First-principles data

When N replacing O (N_O) in rutile tin(IV) oxide (charge +3, spin 1, about C1 symmetry, nucleus: N with 1 O at 1.27 Å and 1 Sn at 2.22 Å, part of the defect and with the most spin) is calculated with PBEsol on HSE06 geometries (remark: this charge is never the stable one), the isotropic ¹⁴N hfcc is 22.3 MHz, the b(¹⁴N) in A∥ = a + 2b is -15.8 MHz, the e²Qq/h (¹⁴N) is 2.07 MHz and the Voronoi spin population of the atom is 1.118 electrons. When a free pair of neutral argon and selenium atoms (b = 0 trajectory on the lowest electronic state found, as a function of relative translational energy) is calculated with scalar-relativistic PBE0 (remark: not checked against measurements), the internuclear separation at closest approach for E = 1 eV is 2.409 Å, the internuclear separation at closest approach for E = 3 eV is 1.889 Å, the internuclear separation at closest approach for E = 10 eV is 1.577 Å, the internuclear separation at closest approach for E = 30 eV is 1.317 Å, the internuclear separation at closest approach for E = 100 eV is 1.034 Å and the internuclear separation at closest approach for E = 300 eV is 0.765 Å. When oxygen-vacancy–hydrogen complex near the interface of an amorphous Al₂O₃ film on amorphous In₃GaZn₂O₈ (0.6 Å into the a-In₃GaZn₂O₈ from interface 2) is calculated with DFT-HSE06 (remark: one site in one model; shallow levels aren't counted; the passivant doesn't stay bonded at the defect), the stable defect charge at EF − EV = 0, with EV that of a-In₃GaZn₂O₈ is 3 e and the charge state of lowest formation energy at the conduction band minimum of amorphous In₃GaZn₂O₈ is 1 e. When a Zn monovacancy (V_Zn) in indium gallium zinc oxide (No. 10) (no cation disorder, net spin moment per supercell 1 μB in charge state +1 and 0 μB in charge state 0) is calculated with DFT-r2SCAN (remark: one charge is never the lowest (negative U); such values missed their lab check), the effective vibrational quantum ħΩ at charge +1 along the generalized coordinate Q between charge states +1 and 0 is 23 meV, the structural relaxation energy of the q = 0 state from the atomic positions of the q = +1 state is 1.28 eV, the dimensionless Huang–Rhys coupling constant S for the defect relaxing in charge state 0 from its charge +1 geometry is 41 and the effective vibrational quantum ħΩ at charge 0 along the generalized coordinate Q between charge states +1 and 0 is 27 meV.